Simulation summary

Crystal, Symmetry, System, Functional, Calculated smallest direct gap [eV]
MgZnSSe, P63mc, "(10-10) surface, 6.9 Å film", AM05, 2.446
trigonal HgAs2, "P-3m1, no. 164", "(11-20) slab, 9.2 Å film", HSE, 1.149
InGa3N2Sb2, R3m, "(11-20) surface, 5.7 Å film", HSE, 0.846
rhombohedral AgYSSe, "R-3m, no. 166", -, HSE, 2.503